Computed values

Compound & Space group & System & Functional & Remark & Result \\
\hline
amorphous In-Ga-Zn oxide (In:Ga:Zn = 1:3:6) & - & O atom (bonded to 1 Ga and 3 Zn; 3.15 Å from the defect) at interstitial H (charge -1; as a hydroxyl; nearest metals Zn at 2.4 Å, Zn at 2.4 Å, Ga at 2.6 Å, In at 2.7 Å and Ga at 3.0 Å) & LAK on r²SCAN geometries & such values missed their lab check; a learned potential made the glass; metals trap two of the electrons, and in HSE06 such forms are almost never as stable as charge +1; includes a lasting rearrangement of the glass & quadrupole coupling C_Q of ¹⁷O -3.02 MHz \\
C & Fd-3m & B on C's site at the intrinsic stacking fault on (111), charge 0, with its carrier, as in a heavily doped crystal, relative to its site in the bulk & HSE06 on r²SCAN geometries (VASP) & not checked against measurements; the cell has little or no gap & site energy (0.3 Å from the fault's middle, in hexagonal stacking) -0.207 eV; site energy (1.8 Å from the fault's middle, in hexagonal stacking) -0.145 eV \\
NH$_2$/NH-terminated β-Si$_3$N$_4$(0001) (6.0 NH$_2$/nm², 6.0 NH/nm²) & - & etch step (*N)SiF3 + CHF3(g) → *N(CHF2) + SiF4(g) (CHF3 breaking the last Si-N back bond; once the site has reacted with 2 HF), in-plane cell area of 1.50 nm² & HSE06-D3(BJ)//r²SCAN+rVV10 with a CCSD(T) cluster correction & not checked against measurements; a better way to the gas may need less & desorption energy of the gaseous product 0.37 eV \\
($\bar{1}$11)-oriented β-ZrF$_4$ surface & - & ligand transfer F* + SiBr4 → Br* + SiFBr3, which hands Br to a top Zr atom (originally bonded to 6 F), cell area 1.80 nm² & transition-state theory on HSE06-D3(BJ)//r²SCAN+rVV10 & r2SCAN+rVV10 missed its lab check on barriers & log10 of the rate of crossing the barrier in s⁻¹ (from the gas at 1 Torr, per free site, 150 °C) -5.5; log10 of the rate of crossing the barrier in s⁻¹ (from the gas at 1 Torr, per free site, 250 °C) -4.5; log10 of the rate of crossing the barrier in s⁻¹ (from the gas at 1 Torr, per free site, 350 °C) -3.8; log10 of the rate constant of crossing the barrier in s⁻¹ (from the adsorbed state, 150 °C) -0.6; log10 of the rate constant of crossing the barrier in s⁻¹ (from the adsorbed state, 250 °C) 1.7; log10 of the rate constant of crossing the barrier in s⁻¹ (from the adsorbed state, 350 °C) 3.2 \\
BiSbTe$_3$ & P2/m & Pd incorporated on the Bi sublattice, atomically ordered alloy & r²SCAN+rVV10 & - & Bader charge of the Pd atom (defect charge 0) 0.00 e; Bader charge of the Pd atom (defect charge -1) -0.05 e; Bader charge of the Pd atom (defect charge -3) -0.28 e \\
the reaction Rh(cod)(Cp)* → Rh(cyclo[CCHCHCHCH])(cod)* + H* on Rh(100) & - & cod: 1,5-cyclooctadiene & rev-vdW-DF2 & - & C-H distance in the transition state (breaking bond) 1.61 Å; magnitude of the transition state's imaginary frequency (rigid slab) 809 cm-1; net Bader charge on the adsorbate in the transition state -0.05 e; zero-point correction to the forward barrier -0.16 eV \\
OH-terminated β-Ga$_2$O$_3$(010) with 5.8 terminal and 5.8 bridging hydroxyls per nm² & - & C atom (in C2H6Al; bonded to 3 H and Al; C-Al 2.00 Å) of the adsorbed product of the step O-H* + AlMe3 → O-AlMe2* + CH4, areal coverage of 0.73 per square nanometer & HSE06 ΔSCF on r²SCAN+rVV10 geometries & its lab check passed, but had no case like this; the product may have lower forms & core-level C 1s binding energy (from the vacuum level of the adsorbate-free surface, calibrated to one measured line) 287.70 eV \\
isolated Co(ads) at step B (triangular microfacet) of Zr(0001) & - & - & GGA-PBEsol & the same calculation in r2SCAN+rVV10 missed its lab check on barriers; a lower route may have been missed; relaxed in another spin state, of nearly the same energy; functionals disagree on its spin & barrier for descending the step by exchange, from its upper edge 0.275 eV \\
Cd-doped wurtzite ZnO with Cd on 8.33% of cation sites & - & film orientation (0001), +1% biaxial strain, single quasi-random Zn$_{44}$Cd$_4$O$_{48}$ supercell, mono-domain & r²SCAN & not checked against measurements & elastic constant C11 199 GPa; elastic constant C12 121 GPa; elastic constant C13 107 GPa; elastic constant C33 188 GPa; elastic constant C44 38 GPa \\
amorphous indium gallium zinc oxide with an atomic ratio of In:Ga:Zn = 3:1:1 & - & O atom (bonded to 3 In and 1 Zn at 1.96 to 2.30 Å), pristine, quenched model 8 & LAK on r²SCAN geometries & such values missed their lab check; a learned potential made the glass & quadrupole coupling C_Q of ¹⁷O 1.57 MHz \\
otherwise H-terminated Si(001)-(2×1) & - & reaction GeCl4(g) → GeCl3* + Cl* (dissociative adsorption) at neighbouring atoms of two dimers in one row (bare Si and bare Si), surface supercell of 2.36 nm² & transition-state theory on rev-vdW-DF2//r²SCAN+rVV10 & r2SCAN+rVV10 missed its lab check on barriers; a lower path may exist & log10 of the rate of crossing the barrier in s⁻¹ (from the gas at 1 Torr, per free site, 400 °C) 3.6; log10 of the rate of crossing the barrier in s⁻¹ (from the gas at 1 Torr, per free site, 600 °C) 3.3; log10 of the rate of crossing the barrier in s⁻¹ (from the gas at 1 Torr, per free site, 800 °C) 3.1; log10 of the rate of crossing the barrier in s⁻¹ (from the gas at 1 Torr, per free site, 1000 °C) 3.0; log10 of the rate constant of crossing the barrier in s⁻¹ (from the adsorbed state, 400 °C) 12.0; log10 of the rate constant of crossing the barrier in s⁻¹ (from the adsorbed state, 600 °C) 12.1 \\
amorphous ternary oxide containing indium and zinc in a mole ratio of 1 to 5 & - & O atom (neighbours Zn at 1.94 Å (which has 4 O), Zn at 1.95 Å (4 O), Zn at 2.02 Å (4 O), In at 2.23 Å (6 O); 3.99 Å from the defect) at an O vacancy (charge 0; the missing O was bonded to 2 In and 2 Zn; nearest metals In at 1.2 Å, Zn at 2.0 Å, In at 2.5 Å, Zn at 2.7 Å and Zn at 3.6 Å) & HSE06 on r²SCAN geometries & such values missed their lab check; a learned potential made the glass & quadrupole coupling C_Q of ¹⁷O 2.37 MHz; field-gradient asymmetry η 0.51 \\
m-zirconium oxide & - & C interstitial, net magnetization 1 μB (q = +3), 0 μB (q = +2), metastable geometry for q = +3 & DD-r²SCAN & one charge is never the lowest (negative U); the host also self-traps holes; from an extrapolated curve; such barriers missed their lab check, and real ones can be far lower & classical capture barrier from the configuration-coordinate curves (hole capture at charge +2) 0.00 eV \\
OH-covered monoclinic HfO$_2$($\bar{1}$11) (2.3 terminal OH nm⁻², 2.3 bridging OH nm⁻²) & - & band of the bend of OH bonded to two Hf (one mode per cell) at the reacting site after the step O-MoF5* + H2O → O-MoF4(OH)* + HF (earlier: MoF6 binds at O-H and loses F as HF), simulation cell of 1.3 nm² & r²SCAN+rVV10 & such values missed their lab check in r2SCAN+rVV10; other bonds also changed, which the equation doesn't show; the product may have lower forms & harmonic wavenumber 748 cm-1 \\
unpassivated GaSb(110) surface & - & etch step (*Sb)2(*SbCl)GaCl → the surface without it + GaCl(g) (GaCl leaving; once the site has reacted with 1 Cl2), cell area 1.58 nm² & r²SCAN+rVV10 & it's only for a move to another site; the saddle may be that of another motion & Bader charge of the reacting Ga atom at the transition state 0.57 e \\
H-covered Si$_{0.5}$Ge$_{0.5}$(100) surface (2×1, 1 H on each dimer atom) & - & etch step (*GeH)(*Si)2Si(OH) + H2O(g) + H2O(g) → (*GeH)(*Si)Si(OH)2 + *SiH + H2O(g) (H2O breaking the Si-Si back bond, with a second H2O as the proton's relay), attack on the 2.36 Å bond of Si, initial distances to O, Si, Si and Ge of 1.66, 2.35, 2.36 and 2.47 Å respectively, 1.22 nm² slab cell & r²SCAN+rVV10 & this method missed its lab check on barriers; one random arrangement of the alloy & activation barrier (from the adsorbed state) 1.55 eV; transition-state energy (relative to the separated reactants) 0.56 eV; reverse barrier (from the adsorbed products) 1.48 eV \\
HCHO(ads) → CH$_2$(ads) + O(ads) on Ru(0001) with 1.3 nm⁻² of preadsorbed hexafluoroacetylacetonate & - & 1.59 nm² cell, hfac: hexafluoroacetylacetonate & rev-vdW-DF2 & this method missed its lab check on clean surfaces' barriers & activation barrier from the adsorbed reactant 0.88 eV; reverse activation barrier from the separately adsorbed products 2.12 eV \\
amorphous indium gallium zinc oxide with an atomic ratio of In:Ga:Zn = 5:1:3 & - & Ga atom (bonded to 4 O; 3.26 Å from the defect) at an O vacancy holding one H (charge +1; as H on metal; the missing O was bonded to 2 In and 2 Zn; nearest metals Zn at 1.9 Å, Zn at 2.0 Å, In at 2.2 Å, In at 2.4 Å and Ga at 3.3 Å) & r²SCAN & not checked against measurements; a learned potential made the glass; without the cell's charged background, about 0.2 eV higher per unit of positive charge; with the core hole its sign may differ & initial-state Ga 1s binding-energy shift (relative to its element's mean in the defect-free film) 0.14 eV; initial-state Ga 1s binding-energy shift (relative to the same atom without the defect) -0.07 eV \\
O vacancy with 2 added H atoms near the amorphous HfO$_2$/amorphous SiO$_2$ interface & - & z = 2.7 Å into amorphous HfO$_2$, with z = 0 at interface 1 & HISS & one site in one model; not checked against measurements & binding energy (positive if bound) relative to 2 free H atoms (charge +1 before and after) 4.22 eV; binding energy (positive if bound) relative to 2 free H atoms (charge 0 before and after) 5.96 eV; binding energy (positive if bound) relative to 2 free H atoms (Fermi level at the CBM of amorphous HfO2) 7.58 eV \\
Be-alloyed rock-salt MgO containing 2 Be in place of Mg per 16 formula units & - & one quasi-random cell, (001) film at 0% biaxial strain, space group Cm, pseudocubic axes a ≤ b & LDA & the same calculation in r2SCAN+rVV10 missed its lab check; r2SCAN+rVV10 missed a lab check of how strain shifts anatase's soft mode & soft-mode share of the ionic permittivity along b 0.17; soft-mode share of the ionic permittivity along c 0.14 \\
OH-terminated α-cristobalite SiO$_2$(101), 4.9 single SiOH/nm² & - & reaction O-Sb(OEt)2* + H2O → O-Sb(OH)(OEt)* + EtOH (co-reactant's ligand exchange; following O-H* + Sb(OEt)3 → O-Sb(OEt)2* + EtOH; the grafted Sb is bonded to one O of the surface), surface supercell of 1.63 nm² & rev-vdW-DF2//r²SCAN+rVV10 & not checked against measurements & adsorption energy before reaction (negative if bound) -0.74 eV; reaction energy (from the separated reactants to the separated products) 0.25 eV; reaction energy (from the separated reactants to the separated products, at the best site found) 0.13 eV; reaction energy (from the separated reactants to the adsorbed products, before desorption) 0.11 eV; desorption energy of the gaseous product 0.14 eV \\
SiHCl$_3$ on the Si-terminated (110) surface of Mo$_3$Si precovered with 16.3 O/nm² & - & A = 1.35 nm² & optB88-vdW//rev-vdW-DF2 & the same calculation in rev-vdW-DF2 missed its lab check on clean surfaces; the surface itself rearranges; the layer rearranges into a lower form than its reference; the search may have missed a lower arrangement of the layer; may include a further rebuilding of the surface & adsorption energy (negative if bound) -0.54 eV \\
the reaction Ni(EtCp)2* → Ni(cyclo[C(CHCH3)CHCHCHCH])(EtCp)* + H* on Al/Ni-terminated NiAl(110) precovered with 7.3 CH3 per nm² & - & 1.64 nm² cell & harmonic transition-state theory on r²SCAN+rVV10//rev-vdW-DF2 & the same calculation in rev-vdW-DF2 missed its lab check on clean surfaces' barriers; may be too fast, as any rise to the separated fragments isn't counted & log10 of the forward rate constant in s⁻¹ (200 °C) -0.7; log10 of the forward rate constant in s⁻¹ (300 °C) 1.7; log10 of the forward rate constant in s⁻¹ (400 °C) 3.3; log10 of the reaction probability per collision from the gas (300 °C, if the layer doesn't block it) -10.2 \\
amorphous ternary oxide containing gallium and zinc in a mole ratio of 5 to 1 & - & Ga atom (bonded to 4 O; 3.17 Å from the defect) at an O vacancy holding one H (charge -1; as H on metal; the missing O was bonded to 3 Ga; nearest metals Ga at 1.9 Å, Ga at 2.0 Å, Ga at 2.5 Å, Ga at 2.9 Å and Zn at 3.0 Å) & HSE06 on r²SCAN geometries & such values missed their lab check; a learned potential made the glass; metals trap two of the electrons; includes a lasting rearrangement of the glass; the sign means little, as η is near 1 & quadrupole coupling C_Q of ⁷¹Ga 11.5 MHz \\